Computed values

crystal & symmetry & system & method & remark & result \\
\hline
IrNiSn₄ & P4/mmm, #123 & (101)-oriented surface, 3.6 Å slab & r2SCAN & - & vacuum work function 4.2 eV \\
layered LiNbO₂ & - & Li-site Mn, 25% Mn-doped & TASK & - & calculated E_gap (HOMO-LUMO) 0.000 eV \\
RbNa₂Bi & Pmmn, #59 & (010)-oriented surface, 10.8 Å slab & r²SCAN+rVV10 & - & ionization energy 2.8 eV \\
PrRuSi₂ & P2₁/m, #11 & (010)-oriented surface, 4.1 Å slab & PBEsol+SOC & - & vacuum work function 3.6 eV \\
InAl5AsSb5 & P3m1 & Pb substituting for Al (site 1 of 5), 1 in 20 & HLE16 & doubtful: the moment doesn't fit the electron count, so bands are partly filled on this k-mesh & total spin magnetic moment of the cell 0.558 Bohr magnetons; highest spin magnetic moment among all atomic sites 0.064 Bohr magnetons \\
RbSrSb & P4/nmm, #129 & - & HSE06 & - & c33 27.02 GPa; c44 4.15 GPa; Poisson's ratio (Hill) 0.306; longitudinal wave velocity of the polycrystalline aggregate 2.699 km/s; speed of sound (shear waves, polycrystal) 1.426 km/s; Debye temperature from elastic constants 132.3 K \\
Mg₂Au₄AgAl & R-3m, #166 & (11-20)-oriented surface, 4.5 Å slab & HSEsol & - & vacuum work function 4.3 eV \\
hexagonal PtSn & - & Pt-site Si, 1 out of 16 & SevenNet-0 (machine-learned potential) & - & ΔE_sub 1.1 eV \\
IrGa2 & P-62m & (10-10) surface, 12.3 Å film & HISS & doubtful: it includes the strain energy of another functional's geometry & surface energy 1.6 J m-2 \\
Nb2CSb & R-3m & (11-20) surface, 11.4 Å film & HSE06 & - & density of states within about 0.2 eV of the Fermi energy 0.500 states/eV per atom \\
RaGa₂Br₆ & - & free-standing 2D crystal & r2SCAN & - & ionization energy 7.1 eV \\
RhNiAl₂ & Fm-3m, #225 & - & r2SCAN & - & E_f -0.9 eV atom⁻¹ \\
AgCuNiSn & P21/m & (010) surface, 8.6 Å film & r2SCAN & - & surface energy 1.0 J m-2 \\
Mg2Pb3S3Se2 & R-3m & (11-20) surface, 6.0 Å film & PBEsol & - & conduction band minimum below the vacuum level 4.4 eV \\
Au₅Cu₃Sn₈ & P3m1, #156 & Sn-site Al (site 6 of 8), 1 out of 24 & PET-MAD-S 1.6 (machine-learned potential) & - & ΔE_sub 0.0 eV \\
CrRu₂ & C2/m, #12 & (100)-oriented surface, 9.3 Å slab & r2SCAN & - & vacuum work function 4.4 eV \\
HfTi4Se8Te2 & P-3m1 & neutral H interstitial, 45-atom cell, from the pure elements & r²SCAN+SOC & doubtful: it includes the strain energy of another functional's geometry & E_f 0.5 eV \\
chalcopyrite CdSnAs₂ & - & Cd-site Cu, 1 out of 8 & vdW-DF-cx & - & calculated E_gap (HOMO-LUMO) 0.000 eV \\
RbNaIrF6 & P312 & neutral Li interstitial, 27-atom cell, from the pure elements & r2SCAN & doubtful & E_f -3.5 eV \\
PdFeOTe & P4/nmm, #129 & (100)-oriented surface, 7.7 Å slab & LDA & - & magnetic moment per atom 0.7 Bohr magnetons per atom \\
V7Co & I4/mmm & (100) surface, 8.2 Å film & HSE06 & - & vacuum work function 4.8 eV \\
Y3Al & Pm-3m & - & optPBE-vdW & doubtful: it includes the strain energy of another functional's geometry & E_f -0.2 eV atom⁻¹ \\
Hf₃ZrO₈ & Pm, #6 & neutral Zr monovacancy, 48-atom supercell & PBEsol & doubtful: the moment doesn't fit the electron count, so bands are partly filled on this k-mesh & calculated largest energy gap near the Fermi level 2.916 eV; calculated E_gap (HOMO-LUMO) 0.000 eV \\
Sn₂Ge₃ & I4₁, #80 & neutral Ge self-interstitial, 30-atom supercell & r2SCAN & - & density of states within about 0.4 eV of the Fermi energy 0.156 states/eV per atom \\